rock-salt InN [Fm-3m] | HSE06 hybrid DFT (remark: doubtful) | calculated band-gap energy: 1.05 eV; vs lab value: InN (P63mc): band gap = 0.7 eV (300 K, direct)